Simulation summary

AuMo2Hf3 [P4/mmm, no. 123] by r2SCAN -> formation energy per atom -0.2 eV per atom
HfNaCsBr6 [P-31c, no. 163] by r²SCAN+rVV10 shifted to the HSE06 gap -> refractive index extrapolated to infinite wavelength 1.74, high-frequency dielectric constant ε_∞ 3.02, refractive index at 589 nm 1.78, Δn (long-wavelength limit) 0.003, optical anisotropy Δn (589 nm) 0.003, V_d 23
ZnAuAgBa [R3m, no. 160] by r2SCAN (remark: metallic, and in good metals electrons carry most of the heat) -> Pugh's ductility index (B/G) 2.48, P-wave velocity V_P 3.06 km s⁻¹, v_t 1.56 km s⁻¹, average elastic wave velocity v_m 1.75 km s⁻¹, Debye temp. 176 K, minimum lattice contribution to the thermal conductivity 0.39 W/(m K)
C16H16N2O4S [P21, no. 4] by r²SCAN+rVV10 -> 2p orbital population per C atom (occupied states) 2.9, occupied C 2p band centre relative to the VBM -4.11 eV, 1s orbital population per H atom (occupied states) 0.7, occupied H 1s band centre relative to the VBM -4.87 eV, 2p orbital population per O atom (occupied states) 4.6, occupied O 2p band centre relative to the VBM -3.22 eV
Hg2CdO6S [P-1, no. 2] by r2SCAN -> bulk modulus B 64 GPa
Pd4Ho3Ge4 [Immm, no. 71] by r2SCAN -> elastic constant C11 200 GPa, elastic constant C12 90.1 GPa, elastic constant C13 80.0 GPa, elastic constant C22 218 GPa, elastic constant C23 74.8 GPa, elastic constant C33 219 GPa
MnBi2NaO6 [R3, no. 146] by r²SCAN+U -> magnitude of m_s(Mn) with SOC 2.58 μB, total spin magnetic moment with spin-orbit coupling 1.99 μB per formula unit
Zn3Ir2RhY3 [P-62m, no. 189] by r2SCAN -> yttrium 4d density of states at the Fermi energy per eV per yttrium atom 0.50, rhodium 4d density of states at the Fermi energy per eV per rhodium atom 0.25, iridium 5d density of states at the Fermi energy per eV per iridium atom 0.33, zinc 3d density of states at the Fermi energy per eV per zinc atom 0.009
CaMg2Cl6·12H2O [R-3] by r²SCAN+rVV10 -> mean Ca Bader volume 13.2 Å3, mean Mg Bader volume 4.5 Å3, mean O Bader volume 18.0 Å3, mean H Bader volume 2.2 Å3, mean Cl Bader volume 33.1 Å3
NaKTe [Pnma, no. 62] by r²SCAN+rVV10 shifted to the HSE06 gap -> n_a(589 nm) 2.19, n_b(589 nm) 2.19, n (E ∥ c, λ = 589 nm) 2.22
orthorhombic antimony selenide by r²SCAN+rVV10 -> distance to the convex hull 68 meV atom⁻¹, crystal binding energy relative to isolated atoms 2.96 eV per atom, ρ 5.35 g cm⁻³, energy of formation including the spin-orbit interaction -0.215 eV per atom; vs expt.: cohesive energy 2.82 eV per atom (heats of formation), density 5.81 g/cm³ (300 K), formation enthalpy -128.7 kJ/mol (298.15 K, weighted average of two determinations, calorimetry)
Ni2AsS2 [P63/mmc, no. 194] by r²SCAN+rVV10 -> ε″ (interband, 0.5 eV) 40, ε″ (interband, 0.75 eV) 38, ε″ (interband, 1 eV) 24, ε″ (interband, 1.25 eV) 35, ε″ (interband, 1.5 eV) 23, ε″ (interband, 2 eV) 18